WMoTe₄ [Pmn2₁], two-dimensional (2D) nanosheet, 1 layer thick by PBE+D3(BJ) → energy of cleavage 0.58 J/m2